Crystal  Symmetry  Case  Theory  Result
Cs₂Cd₂SnTe₄  C2/m  -3% uniaxial strain along [100], other dimensions held  r²SCAN  strain energy per atom 4.553 meV/atom; uniaxial stress (tension positive) -1.291 GPa
Cd2Fe3Si  R-3m  +2.4% biaxial strain in the (0001) plane  HSE06  magnetization M 1.4 μB/atom